Computed values

- Mg4TeSe2S in Pmn21: hybrid DFT (HSE06) computed least direct gap 3.63 eV
- Mg2NbN3 in C2/c: Boltzmann equation in the hybrid HSE06 share of the lattice thermal conductivity that is tunnelling between modes at 300 K by the Boltzmann equation in HSE06 2.23 %, ratio of the best direction's lattice thermal conductivity to the worst's at 300 K by the Boltzmann equation in HSE06 2.37, lattice thermal conductivity in its worst direction at 300 K by the Boltzmann equation in HSE06 13.42 W/(m K), mean width of the phonons, as a share of their frequency, at 300 K by the Boltzmann equation in HSE06 1.40 %, mean lattice thermal conductivity in HSE06 at 300 K 19.8 W/(m K)
- PbCl2-type BaBrCl in Pnma: a thermal average over PBEsol's bands (fitted to HSE06's, with spin-orbit coupling) holes' conductivity mass on HSE06's bands 1.719 mₑ
- HgIn4P4S in I-4, temperature: 900, bands: hse06, carriers: holes, doping: 19: AMSET without the carriers' screening of phonons (r²SCAN's bands fitted to HSE06's, with spin-orbit coupling) mobility of holes at 900 K by AMSET 15 cm²/(V s), mobility of holes at 900 K by AMSET along the second-best axis 14 cm²/(V s), share of polar phonons in the pure crystal's scattering of holes at 900 K 91 %, rate at which polar phonons scatter holes in the pure crystal at 900 K 144.5 per ps, mobility with 10¹⁹ holes per cm³ at 900 K by AMSET 13 cm²/(V s), conductivity with 10¹⁹ holes per cm³ at 900 K by AMSET 21 S/cm